When a surface W atom (bonded to 10 W, and to N of the adsorbate; level with the adsorbate-free surface's top heavy atom; one of 2 alike) beside reacted NH2 (split into NH (on W) and H (on W)) on bare W(110) slab (areal coverage of 0.88 per square nanometer) is calculated with RPBE ΔSCF on r2SCAN+rVV10 geometries (remark: its lab check passed, but had no case like this; other products may be lower), the core-level W 4f7/2 binding energy (from the Fermi level, calibrated to one measured line) is 31.23 eV and the core-level W 4f7/2 binding-energy shift (relative to the substrate's own line) is -0.17 eV.